Calculated properties

FeLuNO [P4/mmm, tetragonal], spiral order, spins rotating in 90° steps / DFT (PBEsol) / average nearest-neighbor distance 2.144 Å